First-principles data

r2SCAN meta-GGA run on PtNi3Si4 (space group P21/m) finished: lattice parameter along the a axis = 5.226 Å, b-axis lattice constant = 3.414 Å, c lattice constant = 11.41 Å
AM05 run on CuMnSnSe4 (space group Imma), V_Cu[0] defect, periodic cell with 28 atoms finished: DOS within ~0.4 eV of EF = 0.385 states/eV per atom, spin polarization around the Fermi energy = -15.64 %, total spin moment per cell = 11.1 Bohr magnetons, highest spin magnetic moment among all atomic sites = 3.034 Bohr magnetons
HSE06 hybrid DFT run on Ti8GaC4 (space group C2/m), Mn_Ti defect (site 2 of 2), 1/16 substitution (remark: doubtful: it includes the strain energy of another functional's geometry) finished: ΔE_sub = 3.71 eV
DFT-LDA run on ordered Sn0.25Ge0.3125Si0.4375 (space group Cm) finished: DOS within ~0.4 eV of EF = 0.070 states/eV per atom